{"formula": "SiP", "case": "neutral Si antisite on the P site (site 1 of 3) in a sheet, 36-atom host supercell", "xc": "DFT (r2SCAN)", "height between the outermost atoms [Å]": 4.704, "mean outward shift of the defect site's first shell of neighbours [Å]": 0.085, "largest shift of a host atom [Å]": 0.129}
{"formula": "HfZrSe2Te2", "sg": "P2/m, #10", "case": "neutral vacancy on the Zr sublattice, 24-site supercell, all Δμ = 0 relative to the elemental phases", "xc": "PET-OMat-S (machine-learned potential)", "remark": "doubtful: it includes the strain energy of another functional's geometry", "formation energy [eV]": 4.88}
{"formula": "alpha-PbO", "sg": "P4/nmm, #129", "case": "two-dimensional (2D) nanosheet, 2-layer", "xc": "DFT-LDA", "ionization energy [eV]": 4.59}
{"formula": "MgZn3S2Se2", "sg": "P3m1, #156", "case": "(11-20)-oriented surface, 9.8-Å-thick slab", "xc": "TPSS", "remark": "doubtful: it includes the strain energy of another functional's geometry", "surface energy [J/m²]": 0.28}
{"formula": "InN", "case": "slab model of the (11-20) surface, roughly 7 Å in thickness, outermost In sites occupied by Al", "xc": "DFT (PBEsol)", "mean distance to the nearest neighbour [Å]": 1.897, "height between the outermost atoms [Å]": 4.597, "distance from a replaced site to the nearest atom of the rest of the film [Å]": 1.807}
{"formula": "orthorhombic MgSiN2", "sg": "Pna21, #33", "case": "(100)-oriented surface, 7.9-Å-thick slab", "xc": "DFT (PBEsol)", "surface energy [J/m²]": 1.99}
{"formula": "GeBiSbTe4", "sg": "R3m", "case": "Al substituting for Ge, 1 in 4", "xc": "rev-vdW-DF2", "lattice constant a [Å]": 4.305, "lattice constant c [Å]": 41.35, "mean distance from the doped site to its 3 nearest neighbours [Å]": 2.792, "change in volume per atom [%]": -0.684}
{"formula": "monoclinic AlNbO4", "sg": "C2/m, #12", "case": "As substitutional on O (site 2 of 4), substitution level 1/32", "xc": "PW91", "remark": "doubtful", "net spin moment of the cell [μB]": 1, "largest spin moment on one atom [μB]": 0.578}
{"formula": "MgMn4O8", "sg": "R-3m, #166", "case": "neutral Mg antisite on the Mn site (site 2 of 2), 26-atom host supercell", "xc": "vdW-DF-C09", "net spin moment of the cell [μB]": 19, "largest spin moment on one atom [μB]": 2.667}
{"formula": "SrGa2Al2", "sg": "C2/m", "case": "(010) surface, 6.6 Å film", "xc": "DFT (PBEsol)", "mean distance to the nearest neighbour [Å]": 2.770, "distance between the film's outermost nuclei [Å]": 4.758, "shortest distance between two atoms [Å]": 2.603}
{"formula": "PtPdSi", "sg": "I-4m2", "case": "neutral Si vacancy, 24-atom cell, from the pure elements", "xc": "DFT (PBEsol)", "formation energy [eV]": 2.32}
{"formula": "WAlN2", "sg": "P3m1, #156", "case": "(11-20)-oriented surface, 6.0-Å-thick slab", "xc": "vdW-DF-C09", "electron affinity [eV]": 3.58}